Simulation summary

According to r2SCAN, MgBe4O5 [P21, no. 4] has a cell volume per atom of 7.6 Å^3/atom. At the r2SCAN level, MnFeSn4 [P4/nbm, no. 125] shows a computed VBM–CBM gap of 0.00 eV. At the r2SCAN+U level, CsNiO2 [Fd-3m, no. 227] shows a computed minimum direct band gap of 1.83 eV. At the r2SCAN+D4 level, Cl2O [I41/amd, no. 141] shows a net magnetic moment μ of 0.00 μ_B/atom. At the derived from r2SCAN and from the RPA on formation and cohesion (on PBEsol's orbitals) level, La2RhSn4 [Amm2, no. 38] shows a shift in formation energy E_f on going from DFT to RPA of 0.00 eV/atom. At the r2SCAN level, NbPtIn [Pnma] shows a cell volume per atom of 18.7 Å^3/atom. According to r2SCAN, LiMgAuSn [F-43m, no. 216] has a theoretical density of 7.92 g/cm3, an energy relative to competing phases of 72 meV/atom, an atomisation energy per atom of 2.91 eV/atom and a DOS at E_F of 0.13 per eV per atom. At the r2SCAN level, K2CaAu3Bi3 [P63/mcm, no. 193] (no spin) shows a theoretical density of 7.91 g/cm3, an atomisation energy per atom of 2.76 eV/atom and a DOS at E_F of 0.966 per eV per atom. At the PBE level, TaCl4 [Immm, no. 71] shows a heat of formation of -1.36 eV/atom. Experiment gives TaCl4 (phase not stated) a formation enthalpy of -708.8 kJ/mol (298 K). According to PBE, Rb3IrO4 [Pmn21, no. 31] has a heat of formation of -1.19 eV/atom. At the r2SCAN+rVV10 level, Zn2GeSe4 [I-42m, no. 121] shows a theoretical density of 5.14 g/cm3, an energy relative to competing phases of 4 meV/atom and an atomisation energy per atom of 3.20 eV/atom. According to r2SCAN, TaVW4C3 [Cm] has a bulk modulus B_0 of 327 GPa. According to r2SCAN, EuIr2Si2 [I4/mmm] has a theoretical density of 11.52 g/cm3, an energy relative to competing phases of -133 meV/atom, an atomisation energy per atom of 6.21 eV/atom and a DOS at E_F of 0.51 per eV per atom. According to PBE, L12 ZrIr3 has a shear modulus μ of 151.4 GPa and an E-modulus of 383 GPa. According to r2SCAN+U, Li2Fe2(SO4)2F3 [P1] has a cell volume per atom of 10.8 Å^3/atom. According to HSE06, KPb2BiO6 [C2/m, no. 12] has a computed VBM–CBM gap of 2.28 eV. According to PBE, CsRbSr2F6 [R3, no. 146] has a heat of formation of -3.38 eV/atom. According to r2SCAN+U, Sr2Mn3O8 [C2/m, no. 12] has a cell volume per atom of 12.5 Å^3/atom. According to r2SCAN+rVV10, TlScO2 [R-3m, no. 166] (no spin) has a shear modulus μ of 51 GPa and an E-modulus of 133 GPa. According to PBEsol, LaCoO3 [Pnma, no. 62] has a bandwidth W of the frontier d states of 4.24 eV, a largest hopping integral in the frontier d bands of 0.512 eV and a spread of the on-site energies of the frontier d orbitals of 1.76 eV. According to r2SCAN+U, Sr2NiRhO6 [C2/m, no. 12] has a theoretical density of 5.61 g/cm3 and an energy relative to competing phases of 54 meV/atom. At the PBE level, PtUTe [Imm2] shows a maximum local magnetic moment of 2.49 Bohr magnetons, a volume magnetization μ_0M of 0.47 T, a Fermi-level spin polarization magnitude of 87 % and a FM stabilisation energy against the most favourable competing order of 11 meV per magnetic atom. At the r2SCAN level, BaAl2H8 [R-3m, no. 166] shows a theoretical density of 2.28 g/cm3, an energy relative to competing phases of 39 meV/atom and an atomisation energy per atom of 2.81 eV/atom. According to r2SCAN, CaPtCd2 [Cmcm, no. 63] has a bulk modulus B_0 of 69 GPa.